crystal & space group & functional & Debye temperature ΘD from the average sound velocity [K] \\
\hline
La2Te2HF & P-6m2, no. 187 & BLYP & 265.4 \\